Cs2MnSnTe4 in Fddd | r2SCAN+rVV10 | bulk modulus K: 14 GPa
AgIn3Sb2Te2 in P-4m2, tetragonal | r2SCAN with independent particles and HSE06's gap, where absorption reaches 1 per μm | absorption onset (α = 1 μm⁻¹): 0.70 eV
thortveitite (scandium disilicate), gap: HSE06, wavelength: 589, thickness: 500 | r2SCAN with independent particles and HSE06's gap, at 589 nm | sub-direct-gap refractive index n(589 nm): 1.776 | birefringence at 589 nm (if below the direct band gap): 0.062
zinc-blende CoO in F-43m | r2SCAN+U+rVV10 | calculated density: 5.30 g cm⁻³ | ΔE vs. competing phases: 28 meV per atom [experiment: CoO (rock salt, Fm-3m): density 6.438 g/cm³ (299 K, X-ray density)]
Mn2Co3Al in Cmmm, orthorhombic, temperature: 600 | Boltzmann equation in PET-OMat, on a structure that the potential relaxed and DFT didn't (remark: without scattering by electrons or spins; metallic, and in good metals electrons carry most of the heat; the lattice part leaves out scattering by electrons, so may be too high) | average κL at 600 K (MLIP, BTE): 10.77 W m-1 K-1 | lattice thermal conductivity (LTC) along the highest-LTC direction, MLFF-based BTE, 600 K: 12.60 W m-1 K-1 | smallest eigenvalue of κ_lat (ML potential, phonon BTE, T = 600 K): 8.14 W m-1 K-1 | ratio of maximum to minimum directional lattice thermal conductivity at 600 K from the Boltzmann transport equation with a machine learning interatomic potential: 1.55 | MLIP-BTE average κ_lat at 600 K with no isotope scattering: 10.77 W m-1 K-1 | κph(600 K) along a from Boltzmann transport with a machine-learned force field: 11.57 W m-1 K-1
Be2Sn2AsP3 in C2, monoclinic, temperature: 300 | Boltzmann equation in PET-MAD, on a structure that the potential relaxed and DFT didn't | average κL at 300 K (MLIP, BTE): 25.45 W m-1 K-1 | lattice thermal conductivity (LTC) along the highest-LTC direction, MLFF-based BTE, 300 K: 25.87 W m-1 K-1 | smallest eigenvalue of κ_lat (ML potential, phonon BTE, T = 300 K): 25.18 W m-1 K-1 | ratio of maximum to minimum directional lattice thermal conductivity at 300 K from the Boltzmann transport equation with a machine learning interatomic potential: 1.03 | MLIP-BTE average κ_lat at 300 K with no isotope scattering: 27.82 W m-1 K-1 | mean relative phonon linewidth at 300 K (BTE, machine-learning potential): 0.40 %
SrCaZn in P4/nmm, (104) surface | r2SCAN | electron work function: 2.75 eV
As16S17 in P1 | HSE06 | calculated band gap: 2.53 eV